Al6AsSb5 (#8), Te_Sb (site 4 of 5), 1 in 30
functional: optPBE-vdW
computed largest energy gap near the Fermi level: 0.928 eV
computed E_gap (HOMO-LUMO): 0.000 eV

AlVO4 (aluminium vanadate) (#216), Se_O, 1 in 16
functional: GW (G₀W₀@r2SCAN)
computed largest energy gap near the Fermi level: 5.131 eV
computed E_gap (HOMO-LUMO): 5.131 eV

Mg2Zn3S4Se (Imm2), neutral Zn vacancy (site 1 of 3), 30-atom cell
functional: HSE
remark: doubtful: the moment doesn't fit the electron count, so bands are partly filled on this k-mesh
computed largest energy gap near the Fermi level: 3.020 eV
computed E_gap (HOMO-LUMO): 0.000 eV
net spin magnetization integrated over the cell: 1 Bohr magnetons
maximum local spin moment: 0.207 Bohr magnetons

C2NH8Br (#11), As_N, 1 in 4
functional: HSE06+D3
computed largest energy gap near the Fermi level: 5.861 eV
computed E_gap (HOMO-LUMO): 5.861 eV